Computed values

## Tl2MoF5 (C2/c)
r2SCAN+U results
mean Bader charge (Tl): 0.88 e
mean Bader charge (Mo): 2.17 e
mean Bader charge (F): -0.79 e

## lead(II) selenide (Cm)
r2SCAN+rVV10 results
energy above hull: 77 meV/atom
cohesive energy: 3.49 eV/atom
density: 8.00 g/cm³
formation energy with spin-orbit coupling: -0.505 eV/atom
lab value: PbSe (Fm-3m): cohesive energy = 523 kJ/mol, or 2.71 eV per atom (heats of formation), formation enthalpy = -102.9 kJ/mol (298 K); PbSe (cubic, Fm-3m): density = 8.15 g/cm³

## sodium aluminium hydride (Cmcm)
r2SCAN shifted to the HSE06 gap results
refractive index at 589 nm (along a): 1.64
refractive index at 589 nm (along b): 1.67
refractive index at 589 nm (along c): 1.63

## La2Rh2In (P4/mbm)
r2SCAN results
shear modulus: 26.2 GPa
Young's modulus: 71.5 GPa
Poisson ratio: 0.36
density: 8.50 g/cm³
hydrostatic bulk modulus: 85.8 GPa
universal anisotropy index: 0.16

## C22H30CuN4O14S2 (P-1)
r2SCAN+rVV10 results
other spins edge below the valence band top: 0.35 eV
other spins edge above the conduction band bottom: 0.90 eV

## WC-type VN (P-6m2)
r2SCAN results
reflectance (450 nm): 55 %
reflectance (550 nm): 51 %
reflectance (633 nm): 49 %
reflectance (650 nm): 49 %

## tripotassium arsenide (P6_3/mmc)
r2SCAN+rVV10 results
bulk over shear modulus: 1.94
longitudinal sound speed: 3.45 km/s
transverse sound speed: 1.91 km/s
mean sound speed: 2.12 km/s
Debye temperature: 191 K
minimum lattice thermal conductivity: 0.37 W/(m K)

## Ga2SeS2 (Cc)
r2SCAN results
hole mass (at 15° from c): 0.52 m_e
hole mass (at 15° from the normal to the bc plane): 2.5 m_e
hole mass (along b): 6.6 m_e

## C2H6O6P2Pu (P2_1/c)
r2SCAN+rVV10 shifted to the HSE06 gap results
onset of direct absorption at 1 per μm: 3.28 eV
computed onset above band gap: 0.07 eV
onset of direct absorption at 10 per μm: 5.37 eV
direct absorption at 589 nm: 0.00 per μm
efficiency of an ideal solar cell 0.5 μm thick by direct absorption: 2.0 %

## NiAu6Zn12 (R-3m)
r2SCAN results
reflectance (450 nm): 72 %
reflectance (550 nm): 74 %
reflectance (633 nm): 70 %
reflectance (650 nm): 69 %

## Zr3NiAl2N (Fd-3m)
r2SCAN results
electrons per atom (filled shells, Zr 4d): 2.9
band centre from the Fermi level (filled shells, Zr 4d): -2.27 eV
electrons per atom (filled shells, Ni 3d): 8.8
band centre from the Fermi level (filled shells, Ni 3d): -2.12 eV
electrons per atom (filled shells, Al 3p): 2.5
band centre from the Fermi level (filled shells, Al 3p): -2.92 eV

## CsNa2NbO4 (I-42m)
r2SCAN results
field gradient Vzz (Cs): -2.05 ×10²¹ V/m²
field gradient's asymmetry (Cs): 0.00
quadrupole coupling size (Cs): 0.170 MHz
highest NQR line (Cs): 0.036 MHz
field gradient Vzz (Na): 1.70 ×10²¹ V/m²
field gradient's asymmetry (Na): 0.00

## Sr3PrRhO6 (R-3c)
r2SCAN results
remark: 4f levels left out
computed least direct gap: 2.40 eV

## C14H14Cl2N2O4Zn (C2/c)
r2SCAN+rVV10 results
formation energy: -0.42 eV per atom

## C22H20B2F8N4 (P-1)
r2SCAN+rVV10 results
field gradient Vzz (B): 0.071 ×10²¹ V/m²
field gradient's asymmetry (B): 0.26
quadrupole coupling size (B): 0.070 MHz
highest NQR line (B): 0.035 MHz

## SrTa2Nb2O6 (P4/mmm)
r2SCAN results
remark: metallic, and in good metals electrons carry most of the heat
bulk over shear modulus: 1.74
longitudinal sound speed: 6.65 km/s
transverse sound speed: 3.79 km/s
mean sound speed: 4.22 km/s
Debye temperature: 538 K
minimum lattice thermal conductivity: 1.5 W/(m K)